According to r2SCAN meta-GGA, Sc4Ru3Ga [R-3m] has an electrons per atom (filled shells, Ga 4p) of 2.6 and a band centre from the Fermi level (filled shells, Ga 4p) of -2.43 eV.
At the r2SCAN+rVV10 level, tetragonal InSn2Se4 (indium tin selenide) [I-42d, no. 122] shows an elastic constant (C11) of 73.4 GPa, an elastic constant (C12) of 26.9 GPa, an elastic constant (C13) of 20.3 GPa, an elastic constant (C33) of 53.7 GPa, an elastic constant (C44) of 10.3 GPa and an elastic constant (C66) of 23.1 GPa.